Simulation summary

With HSE06 on r2SCAN geometries, we obtain for an In atom (bonded to 6 O at 2.09 to 2.27 Å) in amorphous In-Ga-Zn oxide (In:Ga:Zn = 1:1:2) (defect-free, quenched sample 1) (remark: such values missed their lab check, which had only other elements; a learned potential made the glass) a quadrupole coupling C_Q of ¹¹⁵In of 221 MHz.